Calculated properties

Formula  System  Functional  Result
first transition state in the aqueous cleavage of the Si-N bond of SiF2-NH in the ring SiF2NH(SiH2NH)2 (a cluster model of silicon nitride) by HF2⁻  3 further explicit waters, etchant at 1 mol/L, associative path; at this point: Si-F forms and H transfer  ωB97M-V/SMD//B3LYP-D4  Wiberg index of the scissile Si–N bond to the leaving group 0.77; intrinsic atomic orbital partial charge on the central silicon atom 1.93 e; leaving-nitrogen IAO charge -1.19 e; Si-F Wiberg bond order (forming bond) 0.11
the sixth transition state in the aqueous cleavage of the Si-N bond of Si(NHSiH3)2F-NHSiH3 (a cluster model of silicon nitride) by water (helped by H2SO4)  3 further explicit waters, etchant at 1 mol/L, its parts already together, associative path; at this point: Si-N breaks  ωB97M-V/SMD//B3LYP-D4  Wiberg index of the scissile Si–N bond to the leaving group 0.15; intrinsic atomic orbital partial charge on the central silicon atom 1.88 e; leaving-nitrogen IAO charge -1.00 e
the second transition state in the aqueous cleavage of the Si-N bond of SiF-NH at a corner of the cage Si4(NH)6, whose other corners bear H (a cluster model of silicon nitride) by water  3 further explicit waters, in pure water, associative path; at this point: Si-N breaks  ωB97M-V/SMD//B3LYP-D4  Wiberg index of the scissile Si–N bond to the leaving group 0.18; intrinsic atomic orbital partial charge on the central silicon atom 1.85 e; leaving-nitrogen IAO charge -0.99 e
second intermediate in the aqueous cleavage of the Si-N bond of SiH2(NH2)-NHSiH3 (a cluster model of hydrogen-rich nitride or polysilazane) by H3PO4  3 further explicit waters, etchant at 1 mol/L, associative path; at this point: adduct  ωB97M-V/SMD//B3LYP-D4  Wiberg index of the scissile Si–N bond to the leaving group 0.43; intrinsic atomic orbital partial charge on the central silicon atom 1.27 e; leaving-nitrogen IAO charge -0.94 e; Wiberg index of the Si–O bond just formed 0.67
first intermediate in the aqueous cleavage of the Si-N bond of SiF3-NHSiH3 (a cluster model of silicon nitride) by HF with H3O⁺  3 further explicit waters, etchant at 1 mol/L, its parts already together, associative path; at this point: adduct  ωB97M-V/SMD//B3LYP-D4  Wiberg index of the scissile Si–N bond to the leaving group 0.72; intrinsic atomic orbital partial charge on the central silicon atom 2.01 e; leaving-nitrogen IAO charge -1.17 e
third transition state in the aqueous cleavage of the Si-N bond of Si(OSi(OH)3)(OH)2-NHSiH3 (a cluster model of nitride with silica on it) by F⁻  3 further explicit waters, etchant at 1 mol/L, associative path; at this point: Si-N breaks  ωB97M-V/SMD//B3LYP-D4  Wiberg index of the scissile Si–N bond to the leaving group 0.20; intrinsic atomic orbital partial charge on the central silicon atom 1.93 e; leaving-nitrogen IAO charge -0.98 e
the second intermediate in the aqueous cleavage of the Si-N bond of Si(NH2)3-N(SiH3)2 (a cluster model of silicon nitride) by water (helped by NH3)  3 further explicit waters, etchant at 1 mol/L, associative path; at this point: adduct  ωB97M-V/SMD//B3LYP-D4  Wiberg index of the scissile Si–N bond to the leaving group 0.65; intrinsic atomic orbital partial charge on the central silicon atom 1.71 e; leaving-nitrogen IAO charge -1.33 e; Wiberg index of the Si–O bond just formed 0.58
first transition state for cleavage of the Si-N bond in the silicon nitride cluster model Si(NH2)3-NHSiH3 by aqueous H2PO4⁻  3 further explicit waters, etchant at 1 mol/L, associative path; at this point: Si-O forms  ωB97M-V/SMD//B3LYP-D4  Wiberg index of the scissile Si–N bond to the leaving group 0.82; intrinsic atomic orbital partial charge on the central silicon atom 1.73 e; leaving-nitrogen IAO charge -1.17 e; Si-O Wiberg bond order (forming bond) 0.21
third intermediate in the aqueous cleavage of the Si-N bond of SiF3-NHSi(OH)3 (a cluster model of silicon nitride) by HF2⁻  3 further explicit waters, etchant at 1 mol/L, associative path; at this point: adduct  ωB97M-V/SMD//B3LYP-D4  Wiberg index of the scissile Si–N bond to the leaving group 0.43; intrinsic atomic orbital partial charge on the central silicon atom 1.98 e; leaving-nitrogen IAO charge -0.97 e; Wiberg index of the Si–O bond just formed 0.42
the intermediate in the aqueous cleavage of the Si-N bond of Si(OH)3-NHSiH3 (a cluster model of silicon nitride) by water (helped by HF)  3 further explicit waters, etchant at 1 mol/L, associative path; at this point: adduct  ωB97M-V/SMD//B3LYP-D4  Wiberg index of the scissile Si–N bond to the leaving group 0.42; intrinsic atomic orbital partial charge on the central silicon atom 1.86 e; leaving-nitrogen IAO charge -0.94 e
the first transition state in the aqueous cleavage of the Si-N bond of Si(NH2)2F-N(SiH3)2 (a cluster model of silicon nitride) by water (helped by H3PO4)  3 further explicit waters, etchant at 1 mol/L, associative path; at this point: Si-O forms  ωB97M-V/SMD//B3LYP-D4  Wiberg index of the scissile Si–N bond to the leaving group 0.82; intrinsic atomic orbital partial charge on the central silicon atom 1.88 e; leaving-nitrogen IAO charge -1.33 e
transition state 2 for aqueous-phase rupture of the Si–N bond by H₂O with NH3 assistance in a Si(NHSiH3)2(OH)-NHSiH3 cluster representing silicon nitride  3 further explicit waters, etchant at 1 mol/L, associative path; at this point: H transfer  ωB97M-V/SMD//B3LYP-D4  Wiberg index of the scissile Si–N bond to the leaving group 0.73; intrinsic atomic orbital partial charge on the central silicon atom 1.73 e; leaving-nitrogen IAO charge -1.17 e
first intermediate in the aqueous cleavage of the Si-N bond of Si(NH2)2F-NHSiH3 (a cluster model of silicon nitride) by two HF  3 further explicit waters, etchant at 1 mol/L, its parts already together, associative path; at this point: adduct  ωB97M-V/SMD//B3LYP-D4  Wiberg index of the scissile Si–N bond to the leaving group 0.80; intrinsic atomic orbital partial charge on the central silicon atom 1.86 e; leaving-nitrogen IAO charge -1.18 e
the first intermediate in the aqueous cleavage of the Si-N bond of Si(OH)3-NHCH3 (a cluster model of SiCN) by F⁻  3 further explicit waters, etchant at 1 mol/L, associative path; at this point: adduct  ωB97M-V/SMD//B3LYP-D4  Wiberg index of the scissile Si–N bond to the leaving group 0.71; intrinsic atomic orbital partial charge on the central silicon atom 1.85 e; leaving-nitrogen IAO charge -0.85 e; Wiberg index of the Si–F bond just formed 0.41
first intermediate in the aqueous cleavage of the Si-N bond of Si(NH2)2F-NHSiH3 (a cluster model of silicon nitride) by acid hydrolysis with H3O⁺  4 further explicit waters, etchant at 1 mol/L, associative path; at this point: adduct  ωB97M-V/SMD//B3LYP-D4  Wiberg index of the scissile Si–N bond to the leaving group 0.80; intrinsic atomic orbital partial charge on the central silicon atom 1.82 e; leaving-nitrogen IAO charge -1.18 e; Wiberg index of the Si–O bond just formed 0.54
the second intermediate in the aqueous cleavage of the Si-N bond of Si(NH2)3-NHSiH3 (a cluster model of silicon nitride) by H3PO4 with H3O⁺  3 further explicit waters, etchant at 1 mol/L, its parts already together, associative path; at this point: adduct  ωB97M-V/SMD//B3LYP-D4  Wiberg index of the scissile Si–N bond to the leaving group 0.86; intrinsic atomic orbital partial charge on the central silicon atom 1.77 e; leaving-nitrogen IAO charge -1.17 e; Wiberg index of the Si–O bond just formed 0.69
first intermediate (INT1) in the aqueous reaction of HF with Si(NH2)2F-NHSiH3 (silicon nitride cluster model, Si-N scission)  6 further explicit waters, etchant at 1 mol/L, associative path; at this point: adduct  ωB97M-V/SMD//B3LYP-D4  Wiberg index of the scissile Si–N bond to the leaving group 0.79; intrinsic atomic orbital partial charge on the central silicon atom 1.86 e; leaving-nitrogen IAO charge -1.18 e
the fifth transition state in the aqueous cleavage of the Si-N bond of Si(NH2)3-N(SiH3)2 (a cluster model of silicon nitride) by water (helped by HF)  3 further explicit waters, etchant at 1 mol/L, associative path; at this point: 2 H transfers  ωB97M-V/SMD//B3LYP-D4  Wiberg index of the scissile Si–N bond to the leaving group 0.61; intrinsic atomic orbital partial charge on the central silicon atom 1.71 e; leaving-nitrogen IAO charge -1.32 e
the second intermediate in the aqueous cleavage of the Si-N bond of SiH(NH2)2-NHSiH3 (a cluster model of hydrogen-rich nitride or polysilazane) by F⁻  3 further explicit waters, etchant at 1 mol/L, associative path; at this point: adduct  ωB97M-V/SMD//B3LYP-D4  Wiberg index of the scissile Si–N bond to the leaving group 0.39; intrinsic atomic orbital partial charge on the central silicon atom 1.56 e; leaving-nitrogen IAO charge -0.97 e; Wiberg index of the Si–F bond just formed 0.47
sixth transition state in the aqueous cleavage of the Si-N bond of SiH(NH2)2-NHSiH3 (a cluster model of hydrogen-rich nitride or polysilazane) by water (helped by H3PO4)  3 further explicit waters, etchant at 1 mol/L, associative path; at this point: H transfer  ωB97M-V/SMD//B3LYP-D4  Wiberg index of the scissile Si–N bond to the leaving group 0.63; intrinsic atomic orbital partial charge on the central silicon atom 1.53 e; leaving-nitrogen IAO charge -1.04 e
fourth intermediate in the aqueous cleavage of the Si-N bond of Si(NH2)2F-NHSiH3 (a cluster model of silicon nitride) by water  3 further explicit waters, in pure water, associative path; at this point: adduct  ωB97M-V/SMD//B3LYP-D4  Wiberg index of the scissile Si–N bond to the leaving group 0.41; intrinsic atomic orbital partial charge on the central silicon atom 1.80 e; leaving-nitrogen IAO charge -0.94 e; Wiberg index of the Si–O bond just formed 0.89
the third intermediate in the aqueous cleavage of the Si-N bond of Si(NH2)(OH)2-NHSiH3 (a cluster model of silicon nitride) by water  3 further explicit waters, in pure water, associative path; at this point: adduct  ωB97M-V/SMD//B3LYP-D4  Wiberg index of the scissile Si–N bond to the leaving group 0.35; intrinsic atomic orbital partial charge on the central silicon atom 1.81 e; leaving-nitrogen IAO charge -0.94 e
fourth transition state in the aqueous cleavage of the Si-N bond of Si(NH2)2F-NHSiH3 (a cluster model of silicon nitride) by HF with acetic acid  3 further explicit waters, etchant at 1 mol/L, its parts already together, associative path; at this point: H transfer  ωB97M-V/SMD//B3LYP-D4  Wiberg index of the scissile Si–N bond to the leaving group 0.66; intrinsic atomic orbital partial charge on the central silicon atom 1.85 e; leaving-nitrogen IAO charge -1.20 e
the sixth transition state in the aqueous cleavage of the Si-N bond of Si(NHSiH3)F2-NHSiH3 (a cluster model of silicon nitride) by HF with H3O⁺  3 further explicit waters, etchant at 1 mol/L, its parts already together, associative path; at this point: Si-N breaks  ωB97M-V/SMD//B3LYP-D4  Wiberg index of the scissile Si–N bond to the leaving group 0.05; intrinsic atomic orbital partial charge on the central silicon atom 1.99 e; leaving-nitrogen IAO charge -1.01 e
intermediate in the aqueous cleavage of the Si-N bond of Si(NHSiH3)2(NH2)-NH2 (a cluster model of silicon nitride) by H3PO4  3 further explicit waters, etchant at 1 mol/L, associative path; at this point: adduct  ωB97M-V/SMD//B3LYP-D4  Wiberg index of the scissile Si–N bond to the leaving group 0.44; intrinsic atomic orbital partial charge on the central silicon atom 1.73 e; leaving-nitrogen IAO charge -0.76 e; Wiberg index of the Si–O bond just formed 0.65
fourth transition state in the aqueous cleavage of the Si-N bond of Si(NH2)F2-NH2 (a cluster model of silicon nitride) by water (helped by H3PO4)  3 further explicit waters, etchant at 1 mol/L, associative path; at this point: H transfer  ωB97M-V/SMD//B3LYP-D4  Wiberg index of the scissile Si–N bond to the leaving group 0.47; intrinsic atomic orbital partial charge on the central silicon atom 1.89 e; leaving-nitrogen IAO charge -0.76 e
first transition state in the aqueous cleavage of the Si-N bond of Si(CH3)(NH2)2-NHSiH3 (a cluster model of SiCN) by acid hydrolysis with H3O⁺  3 further explicit waters, etchant at 1 mol/L, associative path; at this point: Si-O forms  ωB97M-V/SMD//B3LYP-D4  Wiberg index of the scissile Si–N bond to the leaving group 0.81; intrinsic atomic orbital partial charge on the central silicon atom 1.67 e; leaving-nitrogen IAO charge -1.18 e; Si-O Wiberg bond order (forming bond) 0.16
first intermediate in the aqueous cleavage of the Si-N bond of Si(NHSiH3)(NH2)2-NHSiH3 (a cluster model of silicon nitride) by acid hydrolysis with H3O⁺  3 further explicit waters, etchant at 1 mol/L, associative path; at this point: adduct  ωB97M-V/SMD//B3LYP-D4  Wiberg index of the scissile Si–N bond to the leaving group 0.78; intrinsic atomic orbital partial charge on the central silicon atom 1.72 e; leaving-nitrogen IAO charge -1.18 e; Wiberg index of the Si–O bond just formed 0.39
second transition state in the aqueous cleavage of the Si-N bond of Si(NH2)3-NHSiH3 (a cluster model of silicon nitride) by two HF  3 further explicit waters, etchant at 1 mol/L, its parts already together, associative path; at this point: 2 H transfers  ωB97M-V/SMD//B3LYP-D4  Wiberg index of the scissile Si–N bond to the leaving group 0.77; intrinsic atomic orbital partial charge on the central silicon atom 1.77 e; leaving-nitrogen IAO charge -1.18 e
second intermediate in the aqueous cleavage of the Si-N bond of Si(NH2)3-NHSiH3 (a cluster model of silicon nitride) by HF with acetic acid  3 further explicit waters, etchant at 1 mol/L, its parts already together, associative path; at this point: adduct  ωB97M-V/SMD//B3LYP-D4  Wiberg index of the scissile Si–N bond to the leaving group 0.52; intrinsic atomic orbital partial charge on the central silicon atom 1.78 e; leaving-nitrogen IAO charge -0.97 e; Wiberg index of the Si–F bond just formed 0.50
second intermediate in the aqueous cleavage of the Si-N bond of Si(NH2)2F-NHSiH3 (a cluster model of silicon nitride) by water (helped by ethylenediamine)  3 further explicit waters, etchant at 1 mol/L, associative path; at this point: adduct  ωB97M-V/SMD//B3LYP-D4  Wiberg index of the scissile Si–N bond to the leaving group 0.70; intrinsic atomic orbital partial charge on the central silicon atom 1.77 e; leaving-nitrogen IAO charge -1.18 e; Wiberg index of the Si–O bond just formed 0.54
the third transition state in the aqueous cleavage of the Si-N bond of Si(OH)3-N(SiH3)2 (a cluster model of silicon nitride) by HF2⁻ with NH4⁺  3 further explicit waters, etchant at 1 mol/L, its parts already together, associative path; at this point: Si-N breaks  ωB97M-V/SMD//B3LYP-D4  Wiberg index of the scissile Si–N bond to the leaving group 0.24; intrinsic atomic orbital partial charge on the central silicon atom 1.91 e; leaving-nitrogen IAO charge -1.13 e